{"formula": "reaction Ru(tmm)* + O* → Ru(CH2C(CH)CH2)* + OH* on Ru(10-11)", "case": "tmm: trimethylenemethane", "xc": "RPBE//rev-vdW-DF2", "ΔE‡ from the separately adsorbed reactants [eV]": 1.55}
{"formula": "bimolecular surface reaction of MoO2F2 and AlH2 adsorbates to AlH2F and MoO2F adsorbates on the (110) face of molybdenum", "xc": "RPBE//rev-vdW-DF2", "remark": "a lower path, on which other bonds change too, may exist", "ΔE‡ from the separately adsorbed reactants [eV]": 0.69}